DFT results

Mo4Se5Te3 (space group P1, No. 1); HSE06+D3(BJ); calculated widest gap near the Fermi level: 1.137 eV; calculated gap between filled and empty levels: 1.137 eV
Zn2OSe (space group I-42d); hybrid DFT (HSE06); calculated widest gap near the Fermi level: 1.833 eV; calculated gap between filled and empty levels: 1.833 eV
beta-GaS (space group P63/mmc), Re substituting for S, 1 in 16; hybrid DFT (HSE06); calculated widest gap near the Fermi level: 1.245 eV; calculated gap between filled and empty levels: 1.245 eV; net spin moment of the cell: 3 μB; largest spin moment on one atom: 2.365 μB; vs measured: undoped GaS (P63/mmc): band gap = 2.53 eV
Y4Zr3O12 (space group P-1, No. 2); mBEEF; calculated widest gap near the Fermi level: 4.837 eV; calculated gap between filled and empty levels: 4.837 eV